Computed values

Hg2Cd2ZnTe5 [I-4m2]; r2SCAN+rVV10 and r2SCAN; peak electromechanical coupling k² of the shear thickness mode: 0.2 %; maximum clamped-film piezoelectric constant e_31,f: 0.07 C/m²; maximum harvesting FOM (e_31,f)²/(ε_0ε_r): 0 GPa
Cr4Se3S3 [R3, rhombohedral]; r2SCAN and PBEsol+U; peak electromechanical coupling k² of the shear thickness mode: 0.1 %; maximum clamped-film piezoelectric constant e_31,f: 0.14 C/m²; maximum harvesting FOM (e_31,f)²/(ε_0ε_r): 0.1 GPa
Ni2CuTeO6 [P1, triclinic]; r2SCAN+U and HSE06; peak electromechanical coupling k² of the shear thickness mode: 6.5 %; maximum clamped-film piezoelectric constant e_31,f: 0.81 C/m²; maximum harvesting FOM (e_31,f)²/(ε_0ε_r): 6.4 GPa
PdLaSbO6 [P312, trigonal]; r²SCAN; peak electromechanical coupling k² of the shear thickness mode: 2.6 %; maximum clamped-film piezoelectric constant e_31,f: 0.68 C/m²; maximum harvesting FOM (e_31,f)²/(ε_0ε_r): 3.4 GPa
ZnGaON [Pca21]; r²SCAN; peak electromechanical coupling k² of the shear thickness mode: 5.0 %; maximum clamped-film piezoelectric constant e_31,f: 0.92 C/m²; maximum harvesting FOM (e_31,f)²/(ε_0ε_r): 8.7 GPa
Al2GeSe [I-42d]; r²SCAN; peak electromechanical coupling k² of the shear thickness mode: 1.2 %; maximum clamped-film piezoelectric constant e_31,f: 0.24 C/m²; maximum harvesting FOM (e_31,f)²/(ε_0ε_r): 0.6 GPa
dehydrated natrolite (Al2Na2Si3O10) [C2, monoclinic]; r²SCAN; peak electromechanical coupling k² of the shear thickness mode: 3.0 %; maximum clamped-film piezoelectric constant e_31,f: 0.31 C/m²; maximum harvesting FOM (e_31,f)²/(ε_0ε_r): 1.4 GPa
Mn2CrTaO6 [R3]; r2SCAN+U and HSE06; peak electromechanical coupling k² of the shear thickness mode: 3.6 %; maximum clamped-film piezoelectric constant e_31,f: 1.10 C/m²; maximum harvesting FOM (e_31,f)²/(ε_0ε_r): 4.9 GPa
ErPtSb [F-43m]; r²SCAN; peak electromechanical coupling k² of the shear thickness mode: 1.2 %; maximum clamped-film piezoelectric constant e_31,f: 0.40 C/m²; maximum harvesting FOM (e_31,f)²/(ε_0ε_r): 0.9 GPa
Ta7NdO19 [P-6c2, hexagonal]; r²SCAN; peak electromechanical coupling k² of the shear thickness mode: 0.1 %; maximum clamped-film piezoelectric constant e_31,f: 0.09 C/m²; maximum harvesting FOM (e_31,f)²/(ε_0ε_r): 0.03 GPa
In2ZnSe2S2 [P1, triclinic]; r2SCAN+rVV10 and r2SCAN; peak electromechanical coupling k² of the shear thickness mode: 2.9 %; maximum clamped-film piezoelectric constant e_31,f: 0.29 C/m²; maximum harvesting FOM (e_31,f)²/(ε_0ε_r): 0.97 GPa
La(CO3)F [P-62m]; r²SCAN; peak electromechanical coupling k² of the shear thickness mode: 14.3 %; maximum clamped-film piezoelectric constant e_31,f: 1.27 C/m²; maximum harvesting FOM (e_31,f)²/(ε_0ε_r): 13.9 GPa